{"compound": "4H-SiC", "space_group": "P63mc", "system": "Cr on Si's site, 4H polytype, hexagonal (h) Si site, neutral, 2 unpaired electrons, 1e20 defects/cm³", "method": "HSE06 (partly with r2SCAN force constants) + T-matrix and Boltzmann transport", "remark": "the same calculation in r2SCAN missed its lab check; leaves out scattering by the defect's spin or reorientation; from a small supercell, whose images affect the defect strongly", "mean phonon-defect scattering rate (2 THz) [ns⁻¹]": 0.13, "mean phonon-defect scattering rate (3 THz) [ns⁻¹]": 0.78, "mean phonon-defect scattering rate (4 THz) [ns⁻¹]": 3.3, "mean phonon-defect scattering rate (6 THz) [ns⁻¹]": 90, "mean phonon-defect scattering rate (8 THz) [ns⁻¹]": 120, "mean phonon-defect scattering rate (12 THz) [ns⁻¹]": 63}